{"formula": "Fe2NiGa", "sg": "F-43m", "case": "on the lattice of Fe2NiSi", "xc": "r²SCAN", "remark": "without LO-TO splitting", "highest Γ-point phonon frequency [cm-1]": 300}
{"formula": "TiMoGe2", "sg": "Imm2", "xc": "PBEsol", "remark": "without LO-TO splitting", "highest Γ-point phonon frequency [cm-1]": 289}
{"formula": "manganese aluminum", "sg": "Pm-3m", "case": "+1.6% biaxial strain in the (110) plane, other dimensions held", "xc": "r²SCAN", "remark": "without LO-TO splitting", "highest Γ-point phonon frequency [cm-1]": 303}
{"formula": "SnSb2Se2Te2", "sg": "R3m", "xc": "r2SCAN+rVV10", "remark": "without LO-TO splitting", "highest Γ-point phonon frequency [cm-1]": 181}
{"formula": "Ni4Cu3", "sg": "R3", "case": "on the lattice of Pt4Cu3", "xc": "r²SCAN", "remark": "without LO-TO splitting", "highest Γ-point phonon frequency [cm-1]": 154}
{"formula": "ordered MgBr0.5I1.5", "sg": "Pm", "case": "-1.5% uniaxial strain along [010]", "xc": "MACE-MPA-0+D3(BJ) (machine-learned potential)", "remark": "without LO-TO splitting", "highest Γ-point phonon frequency [cm-1]": 278}
{"formula": "ordered In0.5Ga0.25Al0.25As", "sg": "R3m", "xc": "PET-OMAD-S (machine-learned potential)", "remark": "without LO-TO splitting", "highest Γ-point phonon frequency [cm-1]": 351}
{"formula": "InAlSe2", "sg": "C2/c", "xc": "PET-MAD-S 1.6 (machine-learned potential)", "remark": "without LO-TO splitting", "highest Γ-point phonon frequency [cm-1]": 426}
{"formula": "ScAlCl6", "sg": "C2", "xc": "rVV10", "remark": "without LO-TO splitting", "highest Γ-point phonon frequency [cm-1]": 377}
{"formula": "TlPSSe2", "sg": "Immm", "xc": "B3PW91", "remark": "without LO-TO splitting", "highest Γ-point phonon frequency [cm-1]": 525}
{"formula": "sodium hexafluorohafnate(IV)", "sg": "P-62m", "xc": "r2SCAN+D3(BJ)-ATM", "remark": "without LO-TO splitting", "highest Γ-point phonon frequency [cm-1]": 523}
{"formula": "Mn2B2Si", "sg": "Cmmm", "case": "-0.8% biaxial strain in the (001) plane", "xc": "HSE06", "remark": "without LO-TO splitting", "highest Γ-point phonon frequency [cm-1]": 988}